First-principles data

| Formula | Case | Method | Remark | Result |
|---|---|---|---|---|
| bare Cu(100) | S atom (bonded to 2 H, and to Cu of the surface) of intact adsorbed H2S, coverage 0.99 per nm² | r2SCAN+rVV10 | - | bond distance R(S–H) 1.35 Å; r(S_ads–Cu_surf) 2.34 Å; z − z(top heavy atom of the adsorbate-free surface) 2.5 Å |
| SiO2(101) (α-cristobalite, single SiOH: 4.9 nm⁻²) | S atom (in HNiS; bonded to H and Ni; accepting an H bond from O) of the adsorbed product of the step O-Ni(C5H5)* + H2S → O-Ni(SH)* + CpH (earlier: NiCp2 binds at O-H and loses Cp as CpH), surface coverage 0.61 nm⁻² | r2SCAN+rVV10 | the product may have lower forms | bond distance R(S–H) 1.34 Å; bond distance R(S–Ni) 2.13 Å; H···acceptor distance of the hydrogen bond accepted from O 2.32 Å; z − z(top heavy atom of the adsorbate-free surface) 2.2 Å |